Calculations on W2Re2N (#166) with a learned potential, on a structure that the potential relaxed and DFT didn't yield a volume after relaxation with a machine-learning interatomic potential instead of DFT of 13.07 Å³ per atom, a ΔEf with both energy and relaxation from an ML potential instead of DFT of -0.064 eV/atom and an energy relative to competing phases from a machine-learning potential, on a geometry optimized with the potential but not with DFT of 71 meV/atom.

With a learned potential, on a structure that the potential relaxed and DFT didn't, we obtain for Nb2In8C (#166) a volume after relaxation with a machine-learning interatomic potential instead of DFT of 21.47 Å³ per atom, a ΔEf with both energy and relaxation from an ML potential instead of DFT of -0.163 eV/atom and an energy relative to competing phases from a machine-learning potential, on a geometry optimized with the potential but not with DFT of 40 meV/atom.

With a learned potential, on a structure that the potential relaxed and DFT didn't, we obtain for V2IrC (#166) a volume after relaxation with a machine-learning interatomic potential instead of DFT of 11.38 Å³ per atom, a ΔEf with both energy and relaxation from an ML potential instead of DFT of -0.538 eV/atom and an energy relative to competing phases from a machine-learning potential, on a geometry optimized with the potential but not with DFT of 32 meV/atom.

With a learned potential, on a structure that the potential relaxed and DFT didn't, we obtain for FeSb3F18 (P-3c1) a volume after relaxation with a machine-learning interatomic potential instead of DFT of 13.23 Å³ per atom, a ΔEf with both energy and relaxation from an ML potential instead of DFT of -2.394 eV/atom and an energy relative to competing phases from a machine-learning potential, on a geometry optimized with the potential but not with DFT of -14 meV/atom.

Calculations on HfGeN2 (#160) with a learned potential, on a structure that the potential relaxed and DFT didn't yield a volume after relaxation with a machine-learning interatomic potential instead of DFT of 13.78 Å³ per atom, a ΔEf with both energy and relaxation from an ML potential instead of DFT of -0.649 eV/atom and an energy relative to competing phases from a machine-learning potential, on a geometry optimized with the potential but not with DFT of 444 meV/atom.

Calculations on AgSc5Se8 (#216) with a learned potential, on a structure that the potential relaxed and DFT didn't yield a volume after relaxation with a machine-learning interatomic potential instead of DFT of 24.81 Å³ per atom, a ΔEf with both energy and relaxation from an ML potential instead of DFT of -1.701 eV/atom and an energy relative to competing phases from a machine-learning potential, on a geometry optimized with the potential but not with DFT of 58 meV/atom.

Calculations on Cs2SnSi3As6 (#15) with a learned potential, on a structure that the potential relaxed and DFT didn't yield a volume after relaxation with a machine-learning interatomic potential instead of DFT of 27.86 Å³ per atom, a ΔEf with both energy and relaxation from an ML potential instead of DFT of -0.315 eV/atom and an energy relative to competing phases from a machine-learning potential, on a geometry optimized with the potential but not with DFT of 14 meV/atom.

Calculations on MgGa2As2Te2S2 (#166) with a learned potential, on a structure that the potential relaxed and DFT didn't yield a volume after relaxation with a machine-learning interatomic potential instead of DFT of 24.86 Å³ per atom, a ΔEf with both energy and relaxation from an ML potential instead of DFT of -0.659 eV/atom and an energy relative to competing phases from a machine-learning potential, on a geometry optimized with the potential but not with DFT of 47 meV/atom.

With a learned potential, on a structure that the potential relaxed and DFT didn't, we obtain for NbWO2F4 (P4/m) a volume after relaxation with a machine-learning interatomic potential instead of DFT of 14.95 Å³ per atom, a ΔEf with both energy and relaxation from an ML potential instead of DFT of -2.494 eV/atom and an energy relative to competing phases from a machine-learning potential, on a geometry optimized with the potential but not with DFT of 247 meV/atom.

With a learned potential, on a structure that the potential relaxed and DFT didn't, we obtain for LiNbWO2Cl4 (Cm) a volume after relaxation with a machine-learning interatomic potential instead of DFT of 18.04 Å³ per atom, a ΔEf with both energy and relaxation from an ML potential instead of DFT of -1.677 eV/atom and an energy relative to competing phases from a machine-learning potential, on a geometry optimized with the potential but not with DFT of 181 meV/atom.

With a learned potential, on a structure that the potential relaxed and DFT didn't, we obtain for LiMgRhSi (#216) a volume after relaxation with a machine-learning interatomic potential instead of DFT of 13.43 Å³ per atom, a ΔEf with both energy and relaxation from an ML potential instead of DFT of -0.499 eV/atom and an energy relative to competing phases from a machine-learning potential, on a geometry optimized with the potential but not with DFT of 62 meV/atom.

Calculations on Ni9In7Ga2 (P6/mmm) with a learned potential, on a structure that the potential relaxed and DFT didn't yield a volume after relaxation with a machine-learning interatomic potential instead of DFT of 16.36 Å³ per atom, a ΔEf with both energy and relaxation from an ML potential instead of DFT of -0.262 eV/atom and an energy relative to competing phases from a machine-learning potential, on a geometry optimized with the potential but not with DFT of 42 meV/atom.